Calculated properties

[TASK] a-La2O3/a-SiO2 interface with a nearby oxygen vacancy, at a depth of 6.0 Å in amorphous SiO2 from interface 1 (remark: one site in one model; one charge is only metastable; the same calculation in HSE06 missed its lab check): +2/+1 CTL referenced to the VBM of amorphous La2O3 = -0.10 eV, +2/0 CTL referenced to the VBM of amorphous La2O3 = -0.20 eV, +1/0 CTL referenced to the VBM of amorphous La2O3 = -0.31 eV, 0/-1 CTL referenced to the VBM of amorphous La2O3 = 6.00 eV, 0/-2 CTL referenced to the VBM of amorphous La2O3 = 5.04 eV